Simulation summary

r2SCAN+rVV10 run on VCr₂CoAs₃ [#12] finished: volume = 15.0 Å³ per atom
r2SCAN+rVV10 run on YBiIrSe₅ [#12] finished: volume = 23.6 Å³ per atom